DFT results

| formula | symmetry | case | theory | result |
|---|---|---|---|---|
| HfZrTa₂Si₄ | Pm | - | PBE | energy of formation -0.65 eV/atom |
| Ru₂PtNi | P3m1 | -1% biaxial strain parallel to (0001) | r2SCAN | mean Fermi velocity 3.347 10⁵ m/s; energy relative to the unstrained cell 4.597 meV/atom; mean in-plane stress, positive in tension -5.360 GPa |
| Zr₃TiO₈ | I4̄2m | -1% biaxial strain parallel to (110) | PBEsol | hole mass (harmonic mean over directions) 1.596 m_e; energy relative to the unstrained cell 0.928 meV/atom; mean in-plane stress, positive in tension -1.220 GPa |
| RbLiF₂ | C2/c | under uniaxial strain of +0.8% in the [100] direction | PBEsol | longest distance from Li to its first shell of neighbours 1.880 Å; mean transverse strain -0.212 % |